With HSE, we obtain for Li3Cu (space group Pmm2) a cell volume per atom of 16 Å³/atom. With MACE-MPA-0 (machine-learned potential), we obtain for PbGeTe4 (space group I422) a formation energy of -0.1 eV per atom. With optB88-vdW, we obtain for HfW (space group Fd-3m) a mean density of states in a window of roughly ±0.2 eV centred on EF of 1.155 states/eV per atom and a mean magnitude of the group velocity on the Fermi surface of 5.304 10⁵ m/s. With PET-OMat-S (machine-learned potential), we obtain for Ba6PtAg (space group Amm2) (remark: without LO-TO splitting) a maximum zone-center phonon frequency (no LO-TO splitting) of 90 cm⁻¹. With LDA, we obtain for LuSb2O4Cl (space group P4/mmm) a reciprocal of the direction-averaged inverse hole effective mass of 0.830 m0. With HISS, we obtain for BaSrAuAg (space group F-43m) a c44 of 12.71 GPa, a Hill-averaged Poisson ratio of 0.298, a polycrystalline longitudinal sound velocity of 2.616 km s⁻¹, a transverse wave speed cT in a polycrystalline solid of 1.404 km s⁻¹ and a θD from the mean sound velocity of 147.3 K. Calculations on K3BO3 (space group P63/m) with r²SCAN yield a lowest zone-centre optic mode frequency (negative when imaginary) of 59.52 cm⁻¹, an ε∞ (isotropic average) of 1.986 and a n_avg (long-wavelength limit, mean over directions) of 1.409. With WC, we obtain for CdHfN2 (space group I41/amd) a reciprocal of the direction-averaged inverse hole effective mass of 0.560 m0, a VRH shear modulus G of 92.16 GPa, an E_Hill of 238.1 GPa, a c11 of 347.0 GPa and a c12 of 174.3 GPa. With r²SCAN, we obtain for ordered Ti3RuZn0.5Cd1.5 (space group I4mm) a cell volume per atom of 17 Å³/atom. With GGA-PBEsol, we obtain for Au3In (space group Pmmn) (at 9 GPa) a lowest zone-centre optic mode frequency (negative when imaginary) of 53.09 cm⁻¹. Calculations on TaMoW6 (space group Cmmm) with PBEsol+DMFT yield a largest persistent d-electron local moment in the paramagnet of 0.076 μB, a maximum instantaneous local moment of a d shell of 1.718 μB and a mass enhancement m*/m of 1.010. With GGA-PBEsol, we obtain for Cr2Mn (space group Cmcm) a cell volume per atom of 11 Å³/atom. Calculations on LiBa4CuC2O10 (space group I-42m) (-0.75% uniaxial strain along [100]) with HSE yield a calculated minimum vertical band gap of 3.463 eV, an E_strain of 0.309 meV/atom and a longitudinal stress in uniaxial tension (+) or compression (−) of -0.943 GPa. Calculations on ordered AlP0.6As0.4 (space group I-4m2) with LDA yield a reciprocal of the direction-averaged inverse hole effective mass of 0.320 m0. Calculations on PbZn3TeS3 (space group Pm) with MACE-MPA-0 (machine-learned potential) yield a bulk modulus of 41 GPa. Calculations on AgGaZn5 (space group P4/mmm) with HSE yield a lowest zone-centre optic mode frequency (negative when imaginary) of 60.54 cm⁻¹. Calculations on Ti4CuAl3 (space group P4/mmm) with HSE yield a calculated bandgap energy of 0.0 eV. Calculations on BeCdZn2Te4 (space group R3m) with revM06 yield a calculated minimum vertical band gap of 3.556 eV. Calculations on ordered TaWS3.5Se0.5 (space group P3m1) with rVV10 yield a c33 of 54.72 GPa, a c44 of 15.12 GPa and a Hill-averaged Poisson ratio of 0.231. With evGW@r2SCAN, we obtain for ordered In0.25Ga0.25Al0.5N (space group C2/m) (at 7.5 GPa) a calculated minimum vertical band gap of 4.001 eV. Calculations on ordered ZnSi0.25Ge0.75N2 (space group P1) with r²SCAN yield an average nearest-neighbor distance around Ge (CN = 4) of 1.857 angstrom. With r²SCAN, we obtain for Ag2ZnSiS4 (space group Pmn2_1) (-2% biaxial strain in the (001) plane) a lattice parameter a of 7.176 angstrom, a b of 6.903 angstrom, a lattice constant c of 6.548 angstrom, a mass density of 4.479 g/cm³, a ⟨dNN⟩ of 2.240 angstrom and a shortest S nearest-neighbour distance of 2.115 angstrom. In the lab, unstrained Ag2ZnSiS4 (monoclinic, Pc) shows a density of 4.366 g/cm³ (calculated from X-ray cell). With B3LYP, we obtain for Ca2SnSe2S (space group Imm2) a calculated bandgap energy of 2.3 eV. With AM05, we obtain for ZrSi2C3 (space group Imm2) (-3% uniaxial strain along [010]) an E_strain of 6.694 meV/atom and a longitudinal stress in uniaxial tension (+) or compression (−) of -5.828 GPa.